First-principles data

Within HISS, C interstitial near the amorphous SiO₂/amorphous InGaZnO₄ interface (1.4 Å into the amorphous InGaZnO4 from interface 2, bonded to 1 Ga + 2 O at charge +2, bonded to 2 O + 1 Zn at charge 0) (remark: one site in one model; the glass itself may hold the carrier; includes a wider rearrangement of the stack; the defect moves or rebonds away from this site; not converged with the cell's size; the same calculation in HSE06 missed its lab check) is found to have an E_t − E_v (+2/0), a-InGaZnO₄ of 2.88 eV.